At the G0W0+BSE level, cubic C2N4Si (space group Pn-3m) (+2.4% (111) biaxial strain) (remark: doubtful: the result may have an error that comes from the set-up or the analysis) shows a lowest dipole-allowed exciton energy of 5.561 eV, a strong-absorption edge at α = 10 × 10⁴ cm⁻¹ of 5.471 eV, a R(589 nm) of 5.807 % and a real refractive index (589 nm) of 1.635. At the HSE06+BSE level, monoclinic Nb2O5 (niobium pentoxide) (space group C2/m) shows a lowest dipole-allowed exciton energy of 3.604 eV and a refractive index at λ = 589 nm from the Bethe–Salpeter equation of 2.207. As measured, Nb2O5 (B, C2/c) has a refractive index of 2.64 (at 632.8 nm). At the G0W0+BSE level, nitronium nitrate (dinitrogen pentoxide) (external pressure of 0.5 GPa) shows a lowest dipole-allowed exciton energy of 4.635 eV and a refractive index at λ = 589 nm from the Bethe–Salpeter equation of 1.581. At the HSE06+BSE level, C4H6O2 (space group Fdd2) (at 2 GPa) (remark: doubtful: the result may have an error that comes from the set-up or the analysis) shows a lowest dipole-allowed exciton energy of 5.396 eV. According to HSE06+BSE, delafossite copper aluminum oxide (space group R-3m) has a lowest dipole-allowed exciton energy of 3.591 eV and a refractive index at λ = 589 nm from the Bethe–Salpeter equation of 2.460. At the HSE06+BSE level, tetragonal HfSiO4 (hafnium silicate) (space group I41/amd) (biaxially strained by +1% in the (001) plane, cell otherwise fixed) shows a lowest dipole-allowed exciton energy of 6.449 eV and a refractive index at λ = 589 nm from the Bethe–Salpeter equation of 2.019.